Simulation summary

formula	symmetry	method	remark	calculated bandgap [eV]	experiment
orthorhombic LiSbO3	Pnna	DD-r2SCANH with spin-orbit coupling	-	5.76	-
trigonal BeTiN2	P3m1	r2SCANh	-	2.16	-
Sr2PaN3	Fddd	HSE06 hybrid DFT	-	2.37	-
monoclinic Ca2TiGeO6	P2_1/c	r2SCAN meta-GGA	-	3.62	-
orthorhombic Ba12Zn11PdZr2S28	Fmm2	DD-r2SCANH with spin-orbit coupling	-	1.97	-
rhombohedral Y3NbO7	R-3m	r2SCAN meta-GGA	-	2.97	-
monoclinic Rb2SeS4	C2	HSE06+D3	-	2.33	-
triclinic PbLu5Y6O18	P1	HSE06 hybrid DFT	-	2.25	-
Pb2HfO6	P21/c	DD-r2SCANH with spin-orbit coupling	-	2.30	-
AlCrS3	Cmc21	HSE06 hybrid DFT	-	2.11	-
monoclinic Fr5SbTe4	Cm	r2SCAN+D4	-	1.59	-
InAlO3	R3c	HSE06 hybrid DFT	-	4.12	-
triclinic TlSb3(N3)12	P1	G0W0 with spin-orbit coupling	-	2.17	-
GeSi17C18	Pm	HSE06+D3	-	3.10	-
cubic PrNiBi	F-43m	HSE06 hybrid DFT	4f levels left out	0.42	-
Nb2Mo3O14	Imm2	DD-r2SCANH with spin-orbit coupling	-	3.01	-
rhombohedral Tl3Zn2Ta3O14	R-3m	DD-RSH-CAM with spin-orbit coupling	-	2.35	-
wurtzite BeO	-	HSE06 hybrid DFT	-	9.52	band gap 10.6 eV
tetragonal PtCu2Ag5	P4/mmm	r2SCAN meta-GGA	-	0.00	-
monoclinic Mg2MnN2	C2/m	HSE06 hybrid DFT	-	0.72	-
MnAuHg	Amm2	r2SCAN meta-GGA	-	0.00	-
monoclinic MnFe4PSe4	P2/c	r2SCAN meta-GGA	-	0.44	-
orthorhombic ZnSiN2	-	DD-RSH-CAM with spin-orbit coupling	-	5.60	-
orthorhombic Na3AlTe3	Pnma	HSE06 hybrid DFT	-	1.89	-